Simulation summary

crystal & symmetry & theory & remark & result \\
\hline
C1 Cr1 Mn1 Si2 Y2 & Cm, no. 8 & r²SCAN & - & volume magnetization μ$_{0M}$ 0.035 T; spin polarization of the density of states at the Fermi level -14 % \\
Ca1 La1 Mg1 Nb1 O6 & Cm, no. 8 & r2SCAN shifted to the HSE06 gap & - & refractive index n$_{b}$ at 589 nm 2.09; refractive index at 589 nm for light polarized almost perpendicular to the bc plane 2.10; principal refractive index at 589 nm (axis inclined 6° to c) 2.13 \\
Al4 Ir3 La2 Pd1 & P$\bar{4}$m2, no. 115 & r²SCAN & - & bulk elastic modulus 130 GPa \\
Br6 I1 Ta3 Te1 & P3m1, no. 156 & HSE06 & - & calculated direct band gap 1.46 eV; calculated band gap with SOC 1.46 eV; calculated direct gap E$_{g}$,dir with spin-orbit coupling included 1.46 eV \\
F1 N2 Ti2 & I4/mmm, no. 139 & r²SCAN & - & Ti-site V$_{zz}$ 3.86 ×10²¹ V/m²; asymmetry parameter of the electric field gradient at Ti 0.00; size of the Ti NMR quadrupolar coupling C$_{Q}$ 23.0 MHz; highest Ti NQR frequency 4.94 MHz; N-site V$_{zz}$ 0.10 ×10²¹ V/m²; asymmetry parameter of the electric field gradient at N 0.00 \\
Ag1 Au1 Zn6 & P$\bar{6}$m2, no. 187 & r²SCAN & metallic, and in good metals electrons carry most of the heat & B/G 2.61; P-wave velocity V$_{P}$ 4.13 km/s; transverse speed of sound 2.08 km/s; average acoustic velocity 2.33 km/s; Debye temperature (Θ$_{D}$) 282 K; κ$_{min}$ 0.76 W/(m K) \\
Au1 Ir2 Sc4 & R$\bar{3}$m, no. 166 & r²SCAN & - & unscreened plasma frequency 3.78 eV; rms electron group velocity at E$_{F}$ 4.84 ×10⁵ m/s; ρ$_{0λ}$ product 17.2 ×10⁻¹⁶ Ω m²; min. plasma freq. 3.65 eV; plasma frequency along the direction where it is highest 3.85 eV; best-axis ρλ 16.7 ×10⁻¹⁶ Ω m² \\
Au1 C1 La4 & C2/c, no. 15 & r²SCAN & - & La 5d contribution to N(E$_{F}$) in states per eV per La atom 1.13; La 4f contribution to N(E$_{F}$) in states per eV per La atom 0.10; Au 5d contribution to N(E$_{F}$) in states per eV per Au atom 0.083; C 2p contribution to N(E$_{F}$) in states per eV per C atom 0.20 \\